First-principles data

Formula & Symmetry & Functional & Remark & ΔE$_f$ [eV per atom] \\
\hline
Al$_5$Cu$_2$RuAgNi & Cm, #8 & revTPSS & doubtful: it includes the strain energy of another functional's geometry & -0.3 \\